Calculated properties

DFT-PBEsol run on TiSiO4 (I41md, #109) finished: directionally averaged hole effective mass (harmonic mean) = 1.554 m_e
DFT-PBE run on GaAlPSb (P3m1, #156) finished: volume per atom = 25 A^3/atom
DFT-PBEsol run on Ru3Pt (P-6m2), -1% biaxial strain in the (0001) plane finished: DOS near E_F (about ±0.2 eV) = 1.033 states/eV per atom, strain energy = 5.683 meV/atom, avg. in-plane stress (+ = tension) = -6.598 GPa
DFT (LDA) run on ordered Cd0.5Zn0.5S (P3m1, #156), at the lattice parameters of CdZnSe2 finished: stiffness matrix element C33 = 88.14 GPa, stiffness matrix element C44 = 22.45 GPa, polycrystalline Poisson's ratio ν (Hill average) = 0.229, polycrystalline P-wave velocity = 4.130 km s⁻¹, polycrystalline transverse sound velocity = 2.449 km s⁻¹, θ_D from elastic constants = 277.8 K
DFT-PBEsol run on ordered Sc0.5In0.5N (R-3m, #166) finished: minimum optical phonon frequency ω_min at the Γ point (imaginary modes negative) = 133.3 cm⁻¹, orientationally averaged electronic relative permittivity ε_r,∞ = 9.088
MACE-MPA-0 (machine-learned potential) run on PdNi2Si3 (P4mm), +2% uniaxial strain along [100] finished: strain energy = 0.837 meV/atom, uniaxial stress (+ tensile, − compressive) = 1.096 GPa
PBE+D3(BJ) run on WVS4 (P-6m2), +1% uniaxial strain along [1-100] finished: volume per atom = 17 A^3/atom
PBEsol+U run on HFeO2 (P-1, #2) finished: max. atomic spin moment m_s = 4.204 μ_B [experiment: HFeO2 (goethite, Pnma): ordered moment 3.8 μB (for Fe)]
SevenNet-0 (machine-learned potential) run on GeS, sheet, uniaxial strain of +1.5% parallel to the shortest primitive vector finished: strain energy = 0.356 meV/atom, uniaxial stress (tension positive) = 0.186 N/m
PET-OMat-S (machine-learned potential) run on ordered NiGe0.25Si0.75 (Pm, #6) finished: Hill shear modulus = 59.24 GPa, Hill-averaged Young's modulus = 157.7 GPa
PET-OMAD-S (machine-learned potential) run on LiZrPt2 (Fm-3m, #225) finished: minimum optical phonon frequency ω_min at the Γ point (imaginary modes negative) = 93.91 cm⁻¹
SevenNet-l3i5 (machine-learned potential) run on CdCl2, sheet finished: heat of formation = -1.1 eV/atom